DFT results

r2SCAN+rVV10 predicts that cubic Zr4CuTe8 (space group F-43m, No. 216) has a wavelength at the reflectance minimum of 470 nm and a reflectivity at the dip of 24 %.
r²SCAN gives hexagonal Al3PtZr3Ge2 (space group P-62m, No. 189) a wavelength at the reflectance minimum of 490 nm and a reflectivity at the dip of 44 %.
r²SCAN predicts that monoclinic AlZnSr (space group C2/m, No. 12) has a wavelength at the reflectance minimum of 440 nm and a reflectivity at the dip of 53 %.
r2SCAN+rVV10 gives orthorhombic AgBa3As4 (space group Immm, No. 71) a wavelength at the reflectance minimum of 530 nm and a reflectivity at the dip of 27 %.
r²SCAN gives tetragonal Ir5TiSc2B2 (space group P4/mbm, No. 127) a wavelength at the reflectance minimum of 560 nm and a reflectivity at the dip of 49 %.
r²SCAN predicts that Sr5Mg3 (space group P4/mmm) has a wavelength at the reflectance minimum of 530 nm and a reflectivity at the dip of 46 %.
r²SCAN predicts that rhombohedral Al2AgY (space group R-3m, No. 166) has a wavelength at the reflectance minimum of 600 nm and a reflectivity at the dip of 51 %.
r²SCAN gives trigonal Y3P2Se (space group P-3m1, No. 164) a wavelength at the reflectance minimum of 750 nm and a reflectivity at the dip of 9 %.
r²SCAN gives orthorhombic Pt2ScLa (space group Amm2, No. 38) a wavelength at the reflectance minimum of 740 nm and a reflectivity at the dip of 41 %.
r²SCAN predicts that orthorhombic CuPt5Y6 (space group Immm, No. 71) has a wavelength at the reflectance minimum of 410 nm and a reflectivity at the dip of 27 %.
r²SCAN gives orthorhombic Ga2AuSrGe (space group Imm2, No. 44) a wavelength at the reflectance minimum of 460 nm and a reflectivity at the dip of 49 %.
r²SCAN gives rhombohedral Au4PtLa (space group R3m, No. 160) a wavelength at the reflectance minimum of 560 nm and a reflectivity at the dip of 50 %.
r²SCAN predicts that cubic Pd6Y2B (space group Fm-3m, No. 225) has a wavelength at the reflectance minimum of 480 nm and a reflectivity at the dip of 45 %.
r²SCAN gives hexagonal Mg6La2Ge3 (space group P-62m, No. 189) a wavelength at the reflectance minimum of 480 nm and a reflectivity at the dip of 51 %.
r²SCAN predicts that tetragonal Ir4TiCa2Si3 (space group P-4m2, No. 115) has a wavelength at the reflectance minimum of 480 nm and a reflectivity at the dip of 42 %.
r²SCAN gives monoclinic Au2Cu4Y3 (space group C2/m, No. 12) a wavelength at the reflectance minimum of 460 nm and a reflectivity at the dip of 39 %.
r²SCAN predicts that VMoGaC (space group P-6m2) has a wavelength at the reflectance minimum of 670 nm and a reflectivity at the dip of 41 %.
r²SCAN predicts that hexagonal InAuEr (space group P-62m, No. 189) has a wavelength at the reflectance minimum of 480 nm and a reflectivity at the dip of 45 %.
r²SCAN gives cubic FeCr2V (space group F-43m, No. 216) a wavelength at the reflectance minimum of 400 nm and a reflectivity at the dip of 50 %.
r²SCAN predicts that HfAuAl (space group P-62m) has a wavelength at the reflectance minimum of 480 nm and a reflectivity at the dip of 47 %.
r²SCAN gives cubic InNbCo2 (space group Fm-3m, No. 225) a wavelength at the reflectance minimum of 500 nm and a reflectivity at the dip of 57 %.
r²SCAN gives tetragonal AuAg2Mg (space group P4/mmm, No. 123) a wavelength at the reflectance minimum of 700 nm and a reflectivity at the dip of 82 %.
r2SCAN+rVV10 predicts that orthorhombic In2TeCl (space group Pmmn, No. 59) has a wavelength at the reflectance minimum of 410 nm and a reflectivity at the dip of 34 %.
r²SCAN gives cubic GaZnMgCa (space group F-43m, No. 216) a wavelength at the reflectance minimum of 390 nm and a reflectivity at the dip of 49 %.